Task: estimate the PBE+D3(BJ) result for Sc2TeSe (P3m1) (-0.8% biaxial strain in the (0001) plane).
Answer: volume 23.6 Å³ per atom